DFT results

Within DFT-r2SCAN, CrNb5AsTe7 (space group Pm) (remark: the magnetic order is undecided) is found to have a largest local moment of 3.23 Bohr magnetons, a saturation magnetic polarisation Js of 0.00 T, an absolute DOS spin polarization at EF of 0.00 % and a FM stabilisation energy against the most favourable competing order of -3 meV per magnetic atom. Within DFT-r2SCAN, ordered Hf0.5Zr0.5O2 (space group Pc, #7) is found to have a B0 of 214 GPa.